Simulation summary

[rev-vdW-DF2] Si(110) covered with hydrogen except at the reacting site, band of the Si-H stretch of SiH bonded to three Si (one mode per cell) at the reacting site after the step Si2H5* → SiH* + SiH4(g) (at two bonded surface atoms (Si-Si2H5 and Si-H)), slab model with a cell area of 1.3 nm² (remark: not checked against measurements; the product may have lower forms): IR intensity per cell with the field normal to the surface = 4.6 km/mol